crystal, system, functional, remark, "ΔG‡(TS1) relative to separated reactants (Si–O formation + 2 H transfers, 25 °C) [kJ mol⁻¹]"
peracetic acid (PAA) oxidation of the Si–Si bond of the Si model cluster Si(SiH3)2F–SiH3 in aqueous solution, "3 additional explicit water molecules, 1 M etchant, stepwise oxidation", ωB97M-V/C-PCM//B3LYP-D4, "this method missed its lab check; in ωB97M-V/SMD it lies below a neighboring minimum, so is no barrier from that side", 58.3